GaBeCuSe3 (Cm) by r2SCAN -> calculated Eg 1.03 eV
K2Zn6O7 (Pnnm), no spin by r2SCAN -> calculated Eg 1.35 eV
Ti4Re3Ni (Im-3m) by r2SCAN (remark: the magnetic order is undecided) -> largest atom-resolved magnetic moment 0.34 μB, volume magnetization μ0M 0.04 T, modulus of the electron spin polarization P(EF) 5 %, energetic preference for ferromagnetism over the lowest-lying alternative ordering 3 meV per magnetic atom
GaGeO3 (P-31m) by r²SCANh -> enthalpy of formation -1.82 eV/atom